DFT results

r²SCAN run on tetragonal BaPdZn2Si in I4mm finished: lowest optical phonon frequency at Γ (imaginary shown as negative) = 78.69 1/cm
r²SCAN run on hexagonal CaNi3Al2 in P6/mmm finished: lowest optical phonon frequency at Γ (imaginary shown as negative) = 16.88 1/cm
GGA-PBEsol run on orthorhombic BeHg3S2Se2 in Fmm2, +1% biaxial strain in the (001) plane finished: lowest optical phonon frequency at Γ (imaginary shown as negative) = 24.53 1/cm
r²SCAN run on cubic calcium zirconate finished: lowest optical phonon frequency at Γ (imaginary shown as negative) = -172.4 1/cm
SevenNet-l3i5+D3(BJ) (machine-learned potential) run on orthorhombic silicon diselenide in Ibam, at 2 GPa finished: lowest optical phonon frequency at Γ (imaginary shown as negative) = 82.54 1/cm
MACE-MPA-0 (machine-learned potential) run on trigonal LaPtBiO6 in P312 finished: lowest optical phonon frequency at Γ (imaginary shown as negative) = 89.20 1/cm
r²SCAN run on trigonal MgZn5O6 in P3m1 finished: lowest optical phonon frequency at Γ (imaginary shown as negative) = 53.46 1/cm, orientation-averaged phonon thermal conductivity at 300 K = 32.85 W/(m·K), lattice thermal conductivity perpendicular to the c axis at 300 K = 37.90 W/(m·K), direction-averaged lattice contribution to the thermal conductivity at 300 K with every element isotopically pure = 35.77 W/(m·K)
r2SCAN+D4 run on α-silver aluminate finished: lowest optical phonon frequency at Γ (imaginary shown as negative) = 94.61 1/cm, direction-averaged optical dielectric constant = 5.322, n_avg (long-wavelength limit, mean over directions) = 2.307, optical anisotropy Δn (ne − no) = -0.111
SevenNet-0 (machine-learned potential) run on trigonal Pt7Ni2 in P-31m, +0.8% biaxial strain in the (11-20) plane finished: lowest optical phonon frequency at Γ (imaginary shown as negative) = 42.20 1/cm
optB88-vdW run on orthorhombic AgPtCuAl in Pmmm finished: lowest optical phonon frequency at Γ (imaginary shown as negative) = 70.34 1/cm
SOGGA run on argyrodite Li6PO5Br, on the lattice of Li6PO5Cl finished: lowest optical phonon frequency at Γ (imaginary shown as negative) = 73.94 1/cm, direction-averaged optical dielectric constant = 2.973, n_avg (long-wavelength limit, mean over directions) = 1.724, optical anisotropy Δn (ne − no) = 0.000
r²SCAN run on orthorhombic PdAgO2 in Pmmm, +2% biaxial strain in the (001) plane, other dimensions held finished: lowest optical phonon frequency at Γ (imaginary shown as negative) = 113.5 1/cm
r2SCAN+D3(BJ) run on rhombohedral ordered In0.75Ga0.25Se in R3m, +1.5% biaxial strain in the (0001) plane finished: lowest optical phonon frequency at Γ (imaginary shown as negative) = 18.10 1/cm
r²SCAN run on Pt2AgAu5 in I4/mmm, -2% uniaxial strain along [110] finished: lowest optical phonon frequency at Γ (imaginary shown as negative) = 52.22 1/cm
GGA-PBEsol run on monoclinic Rb2InSbTe4 in P2/m finished: lowest optical phonon frequency at Γ (imaginary shown as negative) = 32.43 1/cm
GGA-PBEsol run on tetragonal Ni2CuIn in I4/mmm finished: lowest optical phonon frequency at Γ (imaginary shown as negative) = 148.6 1/cm, ab-plane electron-phonon resistivity at 300 K = 6.164 micro-ohm cm, ρph(300 K) along c = 2.851 micro-ohm cm, electron-phonon coupling strength λ = 0.128, mean free path of electrons at 300 K = 23.10 nm